At the r²SCAN+rVV10 level, an O atom (bonded to H and O; donating an H bond to O) of intact adsorbed H2O2 on dehydrated amorphous SiO2 with strained, exposed Si sites and 1.4 free OH/nm² (adsorbate coverage of 0.69 per nm²) (remark: one small patch, and a learned potential made the glass; the surface is metastable, as it has a lower form) shows an O-H bond distance of 0.99 Å, an O–O bond length of 1.46 Å, a H···O distance as donor D in D–H···O of 1.69 Å and a height h above the top non-H atom of the adsorbate-free slab of 0.5 Å.

According to r²SCAN+rVV10, a surface O atom (bonded to H and 2 Al; donating an H bond to O; 2.4 Å below the adsorbate-free surface's top heavy atom) beside adsorbed atomic O on amorphous Al2O3 with 7.2 OH per nm² (coverage 0.90 per nm²) (remark: one small patch, and a learned potential made the glass; the surface is metastable, as it has a lower form; at best metastable, as a reacted form is lower; a bond of the surface opens) has an O-H bond distance of 1.04 Å, a shortest O–Al bond length of 1.78 Å, a longest O–Al bond length of 1.80 Å and a H···O distance as donor D in D–H···O of 1.44 Å.